First-principles data

1. hexagonal Ti4Nb2SnB10S2 (space group P-6m2): r2SCAN mean atomic volume 11.5 Å3/atom
2. orthorhombic Na6SbAsO6 (space group Fmm2): r2SCAN compression modulus 47 GPa
3. NbNi6Ga (space group Pm-3m): r2SCAN mean atomic volume 11.5 Å3/atom
4. tetragonal ordered Mg0.25Zn0.75O (space group I-42m): the study of doping limits (r2SCAN+rVV10, against HSE06's band edges) p-type Fermi-level pinning energy above the valence-band maximum -0.03 eV, n-type doping limit below the conduction band minimum -1.65 eV
5. Sr3IrO6 (space group Fddd): r2SCAN+rVV10 heat of formation -2.31 eV per atom
6. TlReO4 (space group I41/a): r2SCAN elastic shear modulus 8 GPa, E 22 GPa
7. trigonal Mg3Sb2(10-11) slab (space group P-3m1): r2SCAN+rVV10 surface energy 0.70 J m-2
8. orthorhombic Th3UC4 (space group Cmmm): r2SCAN (remark: the magnetic order is undecided) magnetic moment per atom 0.00 μB/atom
9. monoclinic La2NiTiO6(010) slab (space group P21/c): r2SCAN surface energy 1.26 J m-2
10. monoclinic V2O5 (space group P21/m): r2SCAN+D4 layer exfoliation energy 14.0 meV/Å^2
11. orthorhombic Ca3Sn2O7(010) slab (space group Pnma): r2SCAN valence band maximum below the vacuum level 4.91 eV
12. CuInGaO4 (space group P2/m), (20-1) surface: r2SCAN surface energy 1.03 J m-2
13. monoclinic FrTi3O6 (space group P21/m): r2SCAN heat of formation -3.08 eV per atom
14. orthorhombic Ni2GeSb (space group Pmma): r2SCAN elastic shear modulus 55 GPa, E 147 GPa
15. calcite CaCO3 (space group R-3c): r2SCAN+rVV10 heat of formation -2.47 eV per atom; vs experimental value: formation enthalpy -1207 kJ/mol (marble (calcite), 298 K)
16. BaZnO2 (space group Pnma): r2SCAN heat of formation -2.21 eV per atom